Computed values

CuAu-I ordered InGaAs2, Zn-on-Ga substitution neighboring an interstitial H atom (Zn_{Ga}–H_{i}), In and Ga in alternate (001) planes (the real alloy is mostly random), charge 0, atom: As with 1 H at 1.52 Å, 1 Ga at 2.46 Å and 2 In at 2.64 Å, 1.5 Å from the defect
functional: r2SCAN ΔSCF
remark: such values missed their lab check; one k-point can split like atoms by about 0.3 eV
binding-energy shift of the As 3d photoemission peak from its position in the defect-free material: 0.51 eV
As 3d initial-state CLS vs. defect-free bulk: 0.32 eV
ΔE_B(As 3d) due to final-state effects (vs. the pristine host): 0.19 eV

Al2O3 on arsenic-terminated (001) In0.5Ga0.5As, As atom (bonded to 1 Ga at 2.42 Å, 1 Al at 2.57 Å and 1 In at 2.69 Å; 4.2 Å from the defect's centre; 0.6 Å into the In0.5Ga0.5As from the interface) at an As dangling bond (backed by one As, one Ga and one In) with O in place of the As (charge -2; 1.6 Å into the In0.5Ga0.5As from the interface) in a stack
functional: r2SCAN ΔSCF on HSE06 geometries
remark: atoms' shifts narrowly missed their lab check; one small model of the interface; the alloy is an ordered stand-in; includes a wider rearrangement of the stack
As 3d core-level shift (CLS) referenced to the same atom in the defect-free cell: -1.11 eV

CdTe, As-on-Te substitution neighboring a P-on-Te substitution (As_{Te}–P_{Te}), charge +2, atom: As with 1 P at 2.34 Å, 2 Cd at 2.65 to 2.85 Å and 1 Te at 2.71 Å, part of the defect
functional: PBEsol ΔSCF on r2SCAN geometries
remark: such values missed their lab check; less sure, as charge may have moved towards the hole
As 3d binding energy minus that of arsenic substituting for tellurium in charge state -1: 1.99 eV